{"compound": "Mo3Se4", "space_group": "R-3", "system": "C substituting for Se (3-fold site), 1 in 16", "method": "MACE-MPA-0 (machine-learned potential)", "substitution energy [eV]": 3.1}